PBE predicts that Nb8AsP7 [C2] has a shortest Nb–X distance (X in the first shell) of 2.522 Å and a distance from niobium to the furthest atom in its first coordination sphere of 2.604 Å.
PBE predicts that Ta$_2$Nb$_2$TiC$_5$ [Cm, No. 8] has a shortest Nb–X distance (X in the first shell) of 2.196 Å and a distance from niobium to the furthest atom in its first coordination sphere of 2.278 Å.